Simulation summary

An In atom (bonded to 5 O; to 6 O without the defect; 2.55 Å from the defect) at an O vacancy (charge +2; the missing O was bonded to 4 In; nearest metals In at 2.0 Å, In at 2.4 Å, In at 2.5 Å, In at 2.7 Å and In at 3.2 Å) in a-In2O3 was studied in LAK on r2SCAN geometries (remark: such values missed their lab check, which had only other elements; a learned potential made the glass; includes a lasting rearrangement of the glass), where its ¹¹⁵In C_Q equals 318 MHz.
Within ωB97X-D3(BJ) (ωB97X-V for some structures), the gas-phase oxidative addition MoCp(CO)(NO) + Si2H6 → Mo(SiH3)2Cp(CO)(NO) is found to have a molar reaction entropy ΔrS at T = 298 K and p = 1 bar of -182.6 J/(mol K) and a ZPE correction to ΔH_rxn of 10.6 kJ/mol.
An In-on-Hf substitution next to an O monovacancy in monoclinic hafnium oxide (-2 charge state, spin-1/2, at the O site with 3 Hf neighbors at an average distance of 2.08 Å, near-C1 symmetry) was studied in r2SCAN on HSE06 geometries, where its integrated spin density summed over all Hf sites equals 0.61 electrons, its integrated spin density summed over all In sites equals 0.05 electrons and its integrated spin density summed over all O sites equals 0.34 electrons.
Te replacing Cu at the Σ5 [001](310) symmetrical tilt boundary of fcc Cu (40-site bicrystal, 3.6 Å wide at its narrowest, GBs every 12 Å, one Te atom per 0.20 nm² of GB, strained along the GB normal at 0 K with lateral lattice constants fixed, ε = 0 at the pristine bicrystal length, positive = tensile) was studied in RPBE (remark: not fully relaxed), where its normal stress under 15.75% tensile strain equals 6.1 GPa, its normal stress under 16.5% tensile strain equals 6.2 GPa and its normal stress under 18% tensile strain equals 5.9 GPa.
The reaction C5H13O2Si* + H2O → C5H14O3Si + H* at a full inhibitor layer of trimethoxy(propyl)silane (bound by Si(nPr)(OMe)3 → SiC5H13O2* + CH2O* + ½ H2; 2.0 per nm²) on bare Mo(110) (1.54 nm² cell, gas at 10 Pa) was studied in transition-state theory on optB88-vdW//r2SCAN+rVV10 (remark: r2SCAN+rVV10 missed its lab check on layers' densities and losses; a higher saddle may lie on the way; a lower path may exist; the loss may only thin the layer; with estimated vibrations), where its base-10 logarithm of the per-site net rate in s⁻¹ at 150 °C, assuming no competing reactions equals -16.8, its base-10 logarithm of the per-site net rate in s⁻¹ at 250 °C, assuming no competing reactions equals -13.3, its base-10 logarithm of the per-site net rate in s⁻¹ at 350 °C, assuming no competing reactions equals -10.9 and its base-10 logarithm of the per-site net rate in s⁻¹ at 450 °C, assuming no competing reactions equals -9.2.
The (102) face of molybdenum disilicide (MoSi2) (I4/mmm, tetragonal) (outer planes as cut: Mo/Si/Si/Mo at depths of 0.0/0.4/0.8/1.2 Å, axes: 3.2 × 3.2 × 7.9 Å) was studied in rev-vdW-DF2 (remark: not checked against measurements), where its E_surf (at mid-range chemical potentials) equals 3.1 J/m2, its E_surf (Si-poor limit) equals 3.0 J/m2 and its E_surf (Si-rich limit) equals 3.2 J/m2.
aniline adsorbed on bare anatase TiO2(101) (molecular adsorption, coverage 0.86 nm⁻²) was studied in rev-vdW-DF2//r2SCAN+rVV10, where its adsorption energy, negative when adsorption is favourable equals -1.26 eV.
An Al-on-Ge substitution in tetragonal germanium dioxide (lowest-energy configuration for each charge state) was studied in HSEsol (remark: the supercell may bias an open shell's anisotropy; not checked against measurements), where its biaxial strain coefficient of the formation energy, (001) plane, tensile strain positive, charge state q = 0 equals -18 meV/% and its formation energy change per unit tensile strain under [100] uniaxial stress, defect charge 0 equals -5 meV/%.
Within HSE06 on r2SCAN geometries, an O atom (neighbours Ga at 1.85 Å (which has 4 O), Zn at 1.99 Å (4 O), In at 2.07 Å (4 O); 2.1 Å from the defect) at an O vacancy (charge +2; the missing O was bonded to 2 In and 1 Zn; nearest metals In at 2.5 Å, In at 2.5 Å, Zn at 2.6 Å, Ga at 2.7 Å and Ga at 3.4 Å) in amorphous mixed oxide of indium, gallium and zinc in the atomic proportions 2:1:1 (remark: such values missed their lab check; a learned potential made the glass) is found to have a nuclear quadrupole coupling constant C_Q of ¹⁷O of 5.14 MHz and an asymmetry parameter η of the electric field gradient tensor of 0.23.
Within PBEsol on HSE06 geometries, a Si dangling bond (backed by three Si, a model of the Pb1 centre) (charge -1; 0.5 Å into the Si from the interface; nearest its centre are Si at 0.0 Å, Si at 2.4 Å and Si at 2.4 Å) in a stack of SiO2/Si(001) (model 4) (remark: atoms' shifts narrowly missed their lab check; one small model of the interface) is found to have a change in initial-state Si 2p binding energy caused by the defect at one atom 0.0 Å from its centre of -1.07 eV, a change in Si 2p binding energy on introducing the defect (initial-state model, single atom, lower in value of 2 kinds of site 2.4 Å from the defect centre) of -0.56 eV, an initial-state ΔBE(Si 2p) due to the defect (avg. of 2 atoms, higher ΔBE of 2 site types 2.4 Å from defect center) of -0.46 eV, a change in initial-state O 1s binding energy caused by the defect at one atom 3.2 Å from its centre of -0.33 eV, a change in initial-state O 1s binding energy caused by the defect at one atom 3.4 Å from its centre of -0.47 eV and a defect-induced ΔEB(O 1s) (initial state, one atom 3.5 Å from the defect center, 3rd highest of 3 distinct values there) of -0.58 eV.
Within r2SCAN+rVV10, rock salt-type AlN:Sc (4.17% of cations) (cell and ions relaxed to zero stress, single Al46Sc2N48 SQS cell) is found to have a V/N_cation of 16.71 Å3.
Rh5Sc3B2 (P4/mbm, tetragonal) (at the r2SCAN equilibrium geometry) was studied in HSE06 + Boltzmann transport with a constant mean free path (remark: not checked against measurements), where its orbital MR (B ⊥ I, Bλ = 100 T nm, three-axis average) equals 3.1 %, its orbital MR (B ⊥ I, Bλ = 1000 T nm, three-axis average) equals 62 %, its longitudinal orbital magnetoresistance Δρ/ρ at Bℓ = 100 T nm, averaged over three axes equals 1.7 % and its longitudinal orbital magnetoresistance Δρ/ρ at Bℓ = 1000 T nm, averaged over three axes equals 40 %.
Within B2GP-PLYP-D3(BJ)//ωB97X-D3(BJ), H⁻ formation from gaseous ZnHF by electron-induced ion-pair dissociation, leaving ZnF⁺ (remark: not checked against measurements) is found to have an Eth (thermochemical, 0 K) of 12.28 eV.
Within ωB97M-V//r2SCAN+rVV10, BMe3 adsorbed on a free monolayer of MoS2 (molecular adsorption, coverage 0.72 nm⁻²) (remark: not checked against measurements) is found to have an adsorption energy, negative when adsorption is favourable of -0.45 eV.
A B-on-In substitution in indium gallium zinc oxide (ZnInGaO4) (R3m, rhombohedral) was studied in DD-RSH-CAM (remark: a further charge may be stable), where its lower limit of the stable charge states equals 0.00 e.
Within rev-vdW-DF2, the band of the rock of CH3 bonded to Si (mixed with the antisymmetric Si-C stretch of CH3 bonded to Si; the 2nd highest in wavenumber of 3 such; 2 modes per cell) at the reacting site after the step SiMe3(NMe2) → SiMe3* + NMe2* on bare α-Al2O3(0001) (1.4 nm² cell) (remark: not checked against measurements; the product may have lower forms) is found to have an infrared intensity per cell for polarization perpendicular to the surface of 0.7 km/mol.
Within HSE06 + transition-state theory with a kT/h prefactor, a near-interface Ge dangling bond with two Si and one Ge back-bonds at SiO2 on strain-relaxed Si0.25Ge0.75(001) (1.4 Å into the Si0.25Ge0.75 from interface 1, total charge +1, reaction: Ge-H + H in a bond of the channel → bare Ge + H2) (remark: one path at one site in one model; the reactants have a lower arrangement; this method missed its lab check) is found to have a log10 kf (kf in s⁻¹, ZPE-corrected) at 125 °C of 4.0 and a log10 kf (kf in s⁻¹, ZPE-corrected) at 400 °C of 7.9.
P21/c Hf0.5Zr0.5O2 co-doped with 6.25% La on the cation sublattice and 3.12% F on the anion sublattice (cell and ions relaxed to zero stress, single Hf15Zr15La2O62F2 SQS cell) was studied in r2SCAN+rVV10, where its average clamped static dielectric constant equals 19.3, its lowest principal static κ at fixed strain equals 16.0, its ε2^S (static, ε1^S ≤ ε2^S ≤ ε3^S, principal values) equals 19.9 and its largest eigenvalue of the static dielectric tensor at fixed strain equals 21.9.
*CH3CH2CH2C → *CH3CH2CHC + *H over Ir(111) was studied in harmonic transition-state theory on optB88-vdW//rev-vdW-DF2 (remark: the same calculation in rev-vdW-DF2 missed its lab check on barriers), where its lg(k_fwd/s⁻¹) at 200 °C equals 5.3, its lg(k_fwd/s⁻¹) at 300 °C equals 6.6, its lg(k_fwd/s⁻¹) at 400 °C equals 7.5 and its log10 of the reverse rate constant in s⁻¹ at 300 °C, per site at unit coverages equals 6.4.
the gas-phase dissociation HfF3(NH3)⁻ → HfF2(NH3)⁻ (as loosely held pieces) + F was studied in ωB97M-V//ωB97X-D3(BJ) (remark: not checked against measurements), where its reaction energy for dissociation at 0 K equals 7.13 eV.
A C atom (in a molecule with no bond to the surface; bonded to H and 2 C; one of 5 alike) of intact adsorbed SiPh(OMe)3 on SiO2 (amorphous, 4.1 surface OH per nm²) (at a coverage of 0.69/nm²) was studied in r2SCAN+rVV10 (remark: one small patch, and a learned potential made the glass; the surface is metastable, as it has a lower form), where its r(C-H) equals 1.08 Å, its bond length d(C-C) equals 1.39 Å and its height above the topmost non-hydrogen atom of the adsorbate-free surface equals -1.6 Å.
Within r2SCAN+rVV10, one Ne atom in OSG network (SiCOH) of composition Si27C18O45H54 with 1.5 silicon atoms per CH3 group (remark: not checked against measurements; the glass is a bond-switching model) is found to have a solution energy at the most stable site (relative to the free gas, negative if bound, median of 5 cells) of -0.15 eV and a ΔE_sol with ZPE (most stable site, relative to the free gas, < 0 if bound, median of 5 cells) of -0.13 eV.
Within LAK + Boltzmann transport with a constant relaxation time, Ru2P (Pnma) (r2SCAN structure, axes b < a < c) (remark: the same calculation in r2SCAN missed its lab check on Hall coefficients for a constant mean free path; a component's sign depends on the scattering that is assumed) is found to have an initial slope dρ_H/dB of the ordinary Hall resistivity for B ∥ a at 295 K (negative if electron-like) of -5.50 ×10⁻¹⁰ m³/C, an ordinary low-field Hall coefficient RH for B ∥ b at 295 K (negative for electrons) of -7.36 ×10⁻¹⁰ m³/C, a low-field ordinary Hall coefficient RH at 295 K for B ∥ c of -6.97 ×10⁻¹⁰ m³/C and an ordinary RH at 295 K (low-field limit, directional average, negative if electron-like) of -6.61 ×10⁻¹⁰ m³/C.
Within r2SCAN on r2SCAN+rVV10 geometries, a P atom (bonded to 3 H, and to Si of the surface) of intact adsorbed PH3 on bare Si(100), with buckled dimers (p(2×2)) (coverage 0.85 per nm²) is found to have a ground-state q_Bader(P) of 1.28 e, a QTAIM charge of P in the presence of the core hole, including the hole's charge of 0.02 e and an adsorbate Bader electron gain in the core-hole state (overstates charge transfer) of 0.47.
Within B2GP-PLYP-D3(BJ)//ωB97X-D3(BJ), the gas-phase dissociation NHtBu → (CH3)2CNH + CH3 (parent molecule: tert-butylaminyl radical) (remark: not checked against measurements) is found to have a bond cleavage energy at 0 K of 0.52 eV.
NF3 on 4H-SiC(0001) terminated by one OH group per surface Si atom (molecular adsorption, coverage 1.02 nm⁻²) was studied in r2SCAN+rVV10 (remark: an idealized termination), where its surface preparation energy (distortion to the adsorption geometry) equals 0.00 eV, its E_def(adsorbate) equals 0.00 eV, its adsorbate-surface interaction energy relative to the deformed fragments equals -0.22 eV, its dispersion component of the adsorption energy from the nonlocal correlation functional equals -0.14 eV, its zero-point energy change upon adsorption (ΔZPE) equals 0.02 eV and its highest harmonic vibrational frequency of the adsorbate equals 1047 cm^-1.
Within scalar-relativistic r2SCAN, a pair of neutral O and W atoms in vacuum (most stable electronic state found, plus sign indicates excess positive charge on the W side) is found to have an electric dipole moment μ(r = 0.2 Å) of -2.67 D, an electric dipole moment μ(r = 0.25 Å) of -3.46 D, an electric dipole moment μ(r = 0.3 Å) of -3.99 D, an electric dipole moment μ(r = 0.35 Å) of -1.74 D, an electric dipole moment μ(r = 0.4 Å) of -0.34 D and an electric dipole moment μ(r = 0.45 Å) of -0.01 D.
Within HSE06 hybrid DFT, D022-Ga3Ti (at the r2SCAN equilibrium geometry) is found to have a resistivity–mean free path product for transport along a, constant-λ approximation of 14.1 ×10⁻¹⁶ Ω m², a ρλ along the c axis at constant λ of 15.2 ×10⁻¹⁶ Ω m² and a constant-mean-free-path ρλ (harmonic mean over the three principal axes) of 14.4 ×10⁻¹⁶ Ω m².
Within HSE06-D3(BJ) on r2SCAN+rVV10 geometries, a parallel bilayer of MoSe2 in AbA AbA stacking (sites lettered from the bottom, anions in capitals) (remark: not checked against measurements; sensitive to the layer spacing, which this method didn't relax) is found to have an energy difference ΔE with respect to the AbA BcB stacking order of 136.43 meV per unit cell.
the product adduct in the gas-phase ligand-exchange reaction of RuF5 with Zn(C2H5)2 to give Ru(C2H5)F4 and Zn(C2H5)F (total spin 3/2) was studied in PBE0-D3(BJ)//ωB97X-D3(BJ) (ωB97X-V for some structures) (remark: not checked against measurements; spin-contaminated), where its enthalpy minus the summed enthalpies of the isolated reactants, all at 298 K equals -291.8 kJ/mol.
A free-standing 0.67 nm thick (010) film of NiSi (Pnma) (4 atomic layers, 300 K, current along [100]) was studied in RPBE on rescaled r2SCAN geometries (remark: not checked against measurements), where its width-normalized ballistic conductance at ΔEF = -0.2 eV equals 5.03 G₀/nm, its width-normalized ballistic conductance at ΔEF = -0.1 eV equals 5.83 G₀/nm, its width-normalized ballistic conductance at ΔEF = +0.1 eV equals 5.12 G₀/nm and its width-normalized ballistic conductance at ΔEF = +0.2 eV equals 4.67 G₀/nm.
a free-standing (101) film of 8 cation layers cut from monoclinic (P21/c) Hf0.5Zr0.5O2 (Hf and Zr in alternate planes, bare) was studied in HSE06 on r2SCAN+rVV10 geometries (remark: this method missed its lab check; the k-mesh can miss a band edge), where its ionization energy from the bulk VBM averaged over both surfaces equals 6.88 eV.